First-principles data

At the PET-OMAD-S (machine-learned potential) level, orthorhombic CdBe₃S₃Se [Pmm2] shows a lowest zone-center optical phonon frequency (negative if imaginary) of 67.76 1/cm.

At the rVV10 level, triclinic C₁₀H₁₄N₄O₃ [P1̄] (external pressure of 2 GPa) shows a longest center-to-vertex distance in the H coordination polyhedron of 1.091 Å and a (V − V0)/V0 of -9.596 %.

At the MS1 level, MgHgSn2O6 [R3] shows an E_form of -1.65 eV atom⁻¹.

At the BEEF-vdW level, orthorhombic Cu₂HgSnTe₄ [Ama2] shows a volume per atom of 32.2 Å3/atom.